DFT results

| Compound | Space group | System | Theory | Remark | Result |
|---|---|---|---|---|---|
| Ta2IrCo3 | R-3m, No. 166 | - | DFT (PBEsol) | - | volume 13.1 Å³/atom |
| Ga3AlP2Sb2 | Pmm2, No. 25 | - | hybrid DFT (HSE06) | without LO-TO splitting | highest zone-center phonon 399 cm-1 |
| Rb2Mg2PBi | P4mm | on the lattice of K2Mg2PBi | DFT (PBEsol) | - | computed smallest direct gap 0.901 eV |
| InGa5As3Sb3 | P3m1 | +0.8% biaxial strain in the (0001) plane | hybrid DFT (HSE06) | - | computed smallest direct gap 0.198 eV; energy relative to the unstrained cell 1.459 meV/atom; mean in-plane stress, positive in tension 1.098 GPa |